DFT results

1. regular Si–O bond near the nitrided SiO2/Si(001) interface, 0.9 Å into the amorphous SiO2 from interface 1, total charge 0, reaction: among the atoms of Si-O + HF, a step that breaks F-H and forms Si-F and O-H: r2SCAN+rVV10 + transition-state theory with a kT/h prefactor (remark: one path at one site in one model; a more direct path may be much lower; not checked against measurements) common logarithm of the forward rate coefficient in s⁻¹, with zero-point correction, at 125 °C -7.7, common logarithm of the forward rate coefficient in s⁻¹, with zero-point correction, at 400 °C 1.0, log10 k_−1 (k_−1 in s⁻¹, reverse step, ZPE-corrected) at 125 °C 5.1, log10 k_−1 (k_−1 in s⁻¹, reverse step, ZPE-corrected) at 400 °C 8.5
2. near-interface Ge dangling bond with three O back-bonds at GeO2/Ge(001), 3.7 Å into the amorphous GeO2 from interface 2, total charge 0, reaction: Ge• + HF → Ge-F + H: HISS + transition-state theory with a kT/h prefactor (remark: one path at one site in one model; the path isn't fully converged; not checked against measurements) common logarithm of the forward rate coefficient in s⁻¹, with zero-point correction, at 125 °C -8.5, common logarithm of the forward rate coefficient in s⁻¹, with zero-point correction, at 400 °C 0.5, log10 k_−1 (k_−1 in s⁻¹, reverse step, ZPE-corrected) at 125 °C 2.1, log10 k_−1 (k_−1 in s⁻¹, reverse step, ZPE-corrected) at 400 °C 6.8
3. a Ga dangling bond (backed by two As and one O) near the interface of Al2O3 on cation-terminated In0.5Ga0.5As(001), 0.5 Å into the In0.5Ga0.5As from interface 1, the upper cation-terminated (001) face of In0.5Ga0.5As against Al2O3, total charge 0, reaction: Ga-H + HF → Ga-F + H2: r2SCAN+rVV10 + transition-state theory with a kT/h prefactor (remark: one path at one site in one model; not checked against measurements) common logarithm of the forward rate coefficient in s⁻¹, with zero-point correction, at 125 °C 8.8, common logarithm of the forward rate coefficient in s⁻¹, with zero-point correction, at 400 °C 10.7, log10 k_−1 (k_−1 in s⁻¹, reverse step, ZPE-corrected) at 125 °C -0.1, log10 k_−1 (k_−1 in s⁻¹, reverse step, ZPE-corrected) at 400 °C 5.5
4. a regular O atom near the interface of nitrided SiO2 on the polar faces of 4H-SiC, 1.5 Å into the amorphous SiO2 from interface 2, the C face, (000-1), of 4H-SiC against nitrided SiO2, total charge +1, reaction: H in a bond of the channel → H on the interface's O: r2SCAN + transition-state theory with a kT/h prefactor (remark: one path at one site in one model; not checked against measurements) common logarithm of the forward rate coefficient in s⁻¹, with zero-point correction, at 125 °C 7.6, common logarithm of the forward rate coefficient in s⁻¹, with zero-point correction, at 400 °C 10.0, log10 k_−1 (k_−1 in s⁻¹, reverse step, ZPE-corrected) at 125 °C -5.9, log10 k_−1 (k_−1 in s⁻¹, reverse step, ZPE-corrected) at 400 °C 2.0